Simulation summary

At the r2SCAN meta-GGA level, Ca3MgB16 in Pm shows an average volume per atom of 9.6 Å3/atom.
According to DFT (PBEsol), AuTlS2 (100) in P4/mbm (14.8 Å film) has a calculated bandgap energy of 0.00 eV.
At the r2SCAN meta-GGA level, TaTi5 in P6/mmm shows a theoretical density of 6.752 g/cc, an average nearest-neighbor distance of 2.710 Å, a lattice parameter a of 4.612 Å, a length of lattice vector c of 5.611 Å, an average distance between Ti and its 11 nearest neighbours of 2.899 Å and an average distance between Ta and its 11 nearest neighbours of 2.964 Å.
At the r²SCAN+SOC level, AgIn4 in I4/m shows a formation energy of 0.04 eV per atom.
At the HSE06 hybrid DFT level, K2AgVCl6 (10-10) in P-3m1 (11.9 Å film) shows a valence band maximum below the vacuum level of 6.42 eV.
According to DFT-LDA, antimony incorporated on the zinc sublattice (Sb_Zn) in wurtzite ZnS (25% Sb) (remark: doubtful) has a net spin magnetisation per cell of 0.264 Bohr magnetons and a max. atomic spin moment ms of 0.155 Bohr magnetons.
According to DFT-LDA, TiMoCu in P4/nmm has a N(E) within ~0.4 eV of EF of 0.586 states/eV per atom.
According to HSE06@PBE, InGaAl2P2Sb2 (010) in Cm (6.2 Å film) has an electron affinity (EA) of 4.18 eV.
According to HSE06 hybrid DFT, YNi6Ge6 in P6/mmm has a N(E) within ~0.4 eV of EF of 0.326 states/eV per atom.
According to MACE-MPA-0 (machine-learned potential), MgTiAuAg (110) in F-43m (6.8 Å film) has a surface energy of 1.10 J m⁻².
According to HSE06 hybrid DFT, TaCoNiSi3 (11-20) in R3m (3.9 Å film) has a N(E) within ~0.2 eV of EF of 0.337 states/eV per atom.
According to HISS, Tl2MnCl2Br4 (101) in I4/mmm (11.4 Å film) has a max. atomic spin moment ms of 3.551 Bohr magnetons.